Computed values

When the bimolecular gas-phase O-transfer step from MoO2I2 + CO to MoOI2 + CO2 is calculated with ωB97M-V//ωB97X-D3(BJ), the Eckart tunneling factor at the highest transition state (100 °C, singlet path) is 1.2, the Eckart tunneling factor at the highest transition state (200 °C, singlet path) is 1.1, the Eckart tunneling factor at the highest transition state (300 °C, singlet path) is 1.1 and the Eckart tunneling factor at the highest transition state (400 °C, singlet path) is 1.1.
When CF3CHO* on Ru(0001) is calculated with rev-vdW-DF2 (remark: this method missed its lab check), the adsorption energy (negative if bound) is -1.59 eV and the formation energy (against H2O(g), CH4(g), HF(g) and H2(g)) is 3.21 eV.
When a single H substituting for one O in amorphous Ga–Zn oxide of composition Ga:Zn = 1:2 (two H–Zn bonds (1.66 Å, 1.78 Å), first O neighbour of H at 2.53 Å, defect in the +1 charge state) is calculated with r²SCAN (remark: a learned potential made the glass; this method's wavenumbers just missed their lab check), the highest harmonic wavenumber of H is 1453 cm-1 and the Bader charge of H is -0.45 e.
We ran optB88-vdW//r2SCAN+rVV10 on ZrCl4 adsorbed on a full inhibitor layer of (dimethylamino)trimethylsilane (bound by SiMe3(NMe2) → SiC5H14N* + ½ H2; 2.0 per nm²), less one molecule per cell, on clean (110) surface of tungsten (lateral cell area: 1.48 nm²) (remark: not checked against measurements) and found that its molecular adsorption energy (negative if bound) is -3.62 eV.
We ran HSE06 ΔSCF on r2SCAN+rVV10 geometries on a C atom (in a molecule with no bond to the surface; bonded to H, C and 2 Co) of intact adsorbed dicobalt hexacarbonyl tert-butylacetylene on amorphous SiO2 with 4.1 OH per nm² (coverage 0.69 per nm²) (remark: not checked against measurements; one small patch, and a learned potential made the glass; the surface is metastable, as it has a lower form) and found that its core-level C 1s binding-energy shift (relative to C bonded to H, C and 2 Co in gaseous CCTBA) is -0.60 eV.
When Ru_i in hexagonal gallium nitride is calculated with r2SCAN with HSE06 band edges + a polaron self-interaction correction (remark: a lower state may be missing; a charge may not be stable; such peaks were too low in GaN), the emission peak if radiative (hole capture at charge +1) is 1.61 eV.
When V_Os in OsAl (space group #221) is calculated with r²SCAN (remark: this method missed its lab check on diffusion in compounds; uses lower magnetic states in which it wasn't relaxed), the migration barrier is 2.86 eV and the activation energy of diffusion, formation plus migration (stoichiometric crystal at 300 °C) is 4.35 eV.
When an O atom (bonded to 3 In and 1 Zn; 3.07 Å from the defect) (the 2nd highest in coupling of 3 such) at interstitial H (charge -1; as a hydroxyl; nearest metals Zn at 2.3 Å, Zn at 2.5 Å, In at 2.6 Å, In at 2.6 Å and In at 2.9 Å) in a-InGaZnO (In:Ga:Zn = 3:1:2) is calculated with LAK on r2SCAN geometries (remark: such values missed their lab check; a learned potential made the glass; it may ionize in a larger cell; metals trap two of the electrons, and in HSE06 such forms are almost never as stable as charge +1), the quadrupole coupling C_Q of ¹⁷O is 2.01 MHz.
When N_O in a-In2O3 (at an O position whose bonds to In were 2.12, 2.15, 2.17 and 2.47 Å long before the defect was created) is calculated with HISS (remark: a learned potential made the glass; not checked against measurements, and a related check on crystals missed; a single hole may be bound too weakly; one site in one model), the transition level below conduction band (0/-1) is 0.74 eV and the transition level above valence band (0/-1) is 2.22 eV.
When the reaction Al(hfac)* + F* + Hhfac(g) → Al(hfac)2* + HF(g) at a top Al atom (originally bonded to 3 O and 3 F) on α-Al2O3(0001) slab with a fluorinated surface holding 15.3 F per nm² (lateral cell area of 1.37 nm²) is calculated with r2SCAN+rVV10 (remark: not checked against measurements; a state may be metastable), the reaction energy of the ligand's uptake is 0.23 eV.
When W5Si3 (space group I4/mcm) (0.2 at.% excess W) is calculated with PBEsol + transition-state theory with r2SCAN vibrations (remark: the same calculation in r2SCAN missed its lab check on diffusion in compounds; leaves out a mechanism that could be faster; a lower path may exist), the Arrhenius activation energy at 300 °C of the net-transport (not tracer) diffusivity of Si (in the basal plane) is 5.81 eV, the log10 of the net-transport (not tracer) diffusivity of Si in cm²/s at 100 °C (in the basal plane) is -81.1, the log10 of the net-transport (not tracer) diffusivity of Si in cm²/s at 300 °C (in the basal plane) is -53.7 and the log10 of the net-transport (not tracer) diffusivity of Si in cm²/s at 400 °C (in the basal plane) is -46.1.
We ran harmonic transition-state theory on RPBE//rev-vdW-DF2 on the surface dissociation step CH3C(CH2)CH3* + * → CH3C(CH2)CH2* + H* on Al/Ni-terminated NiAl(110) (remark: the reactant is unbound in this method, so this means little) and found that its log10 of the forward rate constant in s⁻¹ (200 °C) is 1.2, its log10 of the forward rate constant in s⁻¹ (300 °C) is 3.1 and its log10 of the forward rate constant in s⁻¹ (400 °C) is 4.4.